First-principles data

According to SG4, GaNb₆Pt (100) in I4/mmm, No. 139 (slab thickness = 11.9 Å) has a density of states within about 0.2 eV of the Fermi energy of 1.053 states/eV per atom.
At the optB86b-vdW level, Sb₃Se₂Te₂ (110) in C2/m, No. 12 (slab thickness = 12.2 Å) shows a density of states within about 0.2 eV of the Fermi energy of 0.290 states/eV per atom.
At the PBEsol+SOC level, NiPd₃ (0001) in P6₃/mmc, No. 194 (slab thickness = 4.4 Å) shows a density of states within about 0.2 eV of the Fermi energy of 1.784 states/eV per atom, a maximum local spin moment of 1.002 μB and a magnitude of the largest atomic orbital magnetic moment of 0.113 μB.
At the PBEsol level, iridium oxide (100) in P4₂/mnm, No. 136 (slab thickness = 9.0 Å) (remark: doubtful: the cells may differ in a second way, such as a distortion that only some of them made, so their differences needn't come from the stated change) shows a density of states within about 0.2 eV of the Fermi energy of 0.711 states/eV per atom.
According to optPBE-vdW, a (112̄0) surface slab of CoIn₂NiSb₂ (~9 Å slab cut parallel to {110} of the cubic parent structure, with Ag occupying the outermost Co sites) has a density of states within about 0.2 eV of the Fermi energy of 0.358 states/eV per atom.
According to HISS, Al₂CoCuRu₂ (110) in P4/mmm, No. 123 (slab thickness = 8.2 Å) has a density of states within about 0.2 eV of the Fermi energy of 0.284 states/eV per atom.
At the HSE06 level, YAlSi2 in P-3m1 shows a density of states within about 0.2 eV of the Fermi energy of 0.247 states/eV per atom.
At the v2-sregTM level, the (10-10) surface of Sc3AsS2 in P-3m1 (12.9 Å film) shows a density of states within about 0.2 eV of the Fermi energy of 0.482 states/eV per atom.